DFT results

Calculations on the oxygen-nitrogen pair (O_C–N_C) in 3C-SiC (F-43m, #216) with HSE06 yield a binding energy (positive if they attract) (N_C(+1) + O_C(+2) → N_C–O_C(+3)) of -0.88 eV, a binding energy (positive if they attract) (N_C(+1) + O_C(+1) → N_C–O_C(+2)) of -0.50 eV and a binding energy (positive if they attract) (N_C(+1) + O_C(0) → N_C–O_C(+1)) of -0.17 eV.